{"compound": "amorphous In-Ga-Zn oxide (In:Ga:Zn = 3:1:1)", "system": "In atom (bonded to 6 O at 2.05 to 2.34 Å), defect-free, quenched sample 7", "method": "DFT-r2SCAN", "remark": "such values missed their lab check, which had only other elements; a learned potential made the glass", "QCC C_Q for In-115 [MHz]": -297, "asymmetry parameter η of the electric field gradient tensor": 0.08}
{"compound": "the gas-phase protolysis SiH(N(CH3)2)3 + PH3 → CH3N(CH3)SiH(PH2)N(CH3)CH3 + HN(CH3)2", "method": "ωB97X-D3(BJ)", "activation entropy at 298 K and 1 bar relative to the separated reactants on the singlet surface [J/(mol K)]": -164.5, "ΔZPVE from the separated reactants to the singlet TS [kJ/mol]": 14.1}
{"compound": "B/La co-substituted wurtzite AlN with cation-site fractions of 4.17% B and 4.17% La", "system": "zero stress, single Al44B2La2N48 SQS, homogeneous polarization switching via the nonpolar h-BN-like phase", "method": "DFT (LDA)", "remark": "the same calculation in r2SCAN+rVV10 missed its lab check; real films switch at far lower fields", "intrinsic switching field from the maximum slope of the energy path, forward [MV/cm]": 31.8, "intrinsic coercive field from the maximum slope of the switching path, backward [MV/cm]": 33.7}
{"compound": "borophosphosilicate glass with three B and two P to 14 Si (modelled as Si28B6P4O75)", "system": "reaction Si-O + H2S → Si-SH + H-O of one molecule with one Si-O bond, at one 1.62 Å bond picked for a low transition state, with the attacked Si bonded to 4 O, and the leaving O to 2 Si at an angle of 144° to the bond", "method": "r²SCAN on r²SCAN+rVV10 geometries", "remark": "barely checked against measurements; the glass is a bond-switching model; probably about 0.2 eV too low, to judge by coupled cluster on molecules", "E_TS (vs. free gas + empty glass) [eV]": 1.47, "transition-state energy above the molecule's lowest state beside the bond [eV]": 1.46}
{"compound": "nickel monosilicide", "space_group": "Pnma", "system": "diffusion of interstitial P, P on the Si site with that atom kicked out in the ground state, along the fastest diffusion direction, [010]", "method": "r²SCAN+rVV10 + harmonic transition-state theory on rescaled r²SCAN geometries and vibrations", "remark": "not checked against measurements; the lowest interstitial has a host atom off its site, which may take a high barrier to reach; in the undisturbed crystal it would dissolve less, bind to vacancies much more strongly and perhaps move faster; one saddle of the network is mostly a move of host atoms, with an assumed prefactor; most of the impurity would be trapped at vacancies, so a measured diffusivity would be lower; reaching this path from the most stable site may cost more", "log10 of the diffusion coefficient in m²/s at 100 °C": -29.2, "log10 of the diffusion coefficient in m²/s at 400 °C": -19.4, "log10 of the diffusion coefficient in m²/s at 800 °C": -14.9, "apparent activation energy of the diffusion coefficient at 400 °C [eV]": 1.62, "common logarithm of the diffusion frequency factor D₀ in m²/s at 400 °C": -7.3}
{"compound": "C replacing O near the interface of an amorphous SiO2 layer on amorphous InGaZnO4", "system": "depth in a-SiO2 = 1.2 Å, relative to interface 1", "method": "HISS", "remark": "one site in one model; includes a wider rearrangement of the stack; an unsure charge correction; its depth differs with its charge; the same calculation in HSE06 missed its lab check", "thermodynamic transition level ε(+6/+4) relative to the valence band maximum of amorphous InGaZnO4 [eV]": 1.55}
{"compound": "MgZn3Se4", "space_group": "P-43m", "system": "Au on Mg's site, an ordered alloy", "method": "DFT-r2SCAN", "remark": "the spin is unsure", "no. of unpaired e⁻ (charge 0)": 1, "no. of unpaired e⁻ (charge -1)": 0.0}
{"compound": "tetragonal SrTiO3", "space_group": "I4/mcm", "system": "Co on Ti's site, charge -1, spin 2, about C1 symmetry, nucleus: Ti with 6 O at 1.88 to 2.05 Å, 3.89 Å from the atom with the most spin", "method": "DFT-HSE06", "remark": "hardly checked against measurements for such a metal; the ground state is unsure; some of the distortion may be the host's own", "⁴⁷Ti isotropic hyperfine coupling constant [MHz]": -0.92, "A_dip(⁴⁷Ti) (A∥ = A_iso + 2A_dip) [MHz]": -0.35}
{"compound": "α-germanium", "system": "N–O defect pair (N_Ge–O_i), at the measured lattice, charge -1, C1 symmetry, local vibrational mode: the 3rd highest of 4", "method": "DFT-r2SCAN", "harmonic wavenumber shift Δν for ¹⁵N-for-¹⁴N substitution at the defect's nitrogen atom [cm^-1]": -17.7}
{"compound": "MoO2Cl2(ads) → MoOCl2(ads) + O(ads) on Si-terminated tetragonal MoSi2(112), CH3-precovered at 6.5 nm⁻²", "system": "slab cell with a surface area of 1.24 nm²", "method": "r²SCAN+rVV10//rev-vdW-DF2", "remark": "the same calculation in rev-vdW-DF2 missed its lab check on clean surfaces' barriers; the layer has a lower arrangement that the search missed; the surface itself rearranges; the layer rearranges into a higher form than its reference, and a lower one may exist; may include a further rebuilding of the surface", "transition-state level on the energy profile, with the gas-phase reactant as zero [eV]": -2.42, "transition-state destabilisation relative to the clean surface, both energies referenced to the gas (positive = less stable) [eV]": 0.66}
{"compound": "amorphous HfO2 on amorphous InGaZn4O7", "system": "O atom (bonded to 1 H at 1.00 Å and 2 Hf at 2.07 to 2.21 Å; bonded to the added H; 2.2 Å into the amorphous HfO2 from the interface) at an O vacancy with added 2 H (charge +4; 1.8 Å into the amorphous HfO2 from the interface) in a stack", "method": "DFT-HSE06", "remark": "one small model of the interface; includes a wider rearrangement of the stack; the passivant doesn't stay bonded at the defect", "ground-state O partial charge from intrinsic atomic orbitals [e]": -0.79}
{"compound": "beta-Ga2O3", "space_group": "C2/m", "system": "Ca on Ga's site next to Li on Ga's site, charge -2, spin 1/2, on the Ga site with 4 O at a mean 1.84 Å and the Ga site with 6 O at a mean 2.00 Å, about C1 symmetry, nucleus: O with 1 Ga at 1.93 Å, 1 Li at 1.95 Å and 1 Ca at 2.28 Å, with the most spin", "method": "DFT-HSE06", "isotropic ¹⁷O hyperfine constant A_iso [MHz]": -41.3, "¹⁷O dipolar hyperfine coupling T (A∥ = a_iso + 2T) [MHz]": -131, "oxygen-17 quadrupole coupling constant (QCC) [MHz]": -15.7, "η_Q": 0.39, "Voronoi spin population of the atom [electrons]": 0.901, "s-orbital spin population in the atom's PAW sphere [electrons]": 0.012}
{"compound": "ZrSiO4", "space_group": "I41/amd", "system": "Al on Si's site next to F on O's site, in its lowest form at each charge", "method": "DFT-HSE06", "remark": "not checked against measurements", "relaxation volume for q = -1, E_F at the VBM [Å3]": 9.5, "relaxation volume ΔV_rel of the -1 charge state, Fermi energy at the conduction band edge [Å3]": 5.1}
{"compound": "the reaction SiFI* → SiF* + I* on Si-terminated Mo5Si3(110)", "method": "rev-vdW-DF2", "remark": "not checked against measurements", "Δ_rE for separately adsorbed species [eV]": -0.58}
{"compound": "HNMe2 adsorbed on AlN(0001), with OH on three in four of the top Al atoms and H2O on the rest", "system": "coverage 1.00 per nm², reacted: C2H8N (with H from the surface, unbound)", "method": "HSE06-D3//r²SCAN+rVV10", "remark": "not checked against measurements; the slab has an unscreened polarization field; the surface is metastable, as it has a lower form; other products may be lower", "reactive adsorption energy relative to the gas-phase molecule (negative = exothermic) [eV]": -1.12}
{"compound": "am-In2O3", "system": "In atom (bonded to 5 O at 2.04 to 2.23 Å), quenched sample no. 5, free of defects", "method": "HSE06 on r²SCAN geometries", "remark": "such values missed their lab check, which had only other elements; a learned potential made the glass", "QCC C_Q for In-115 [MHz]": 245}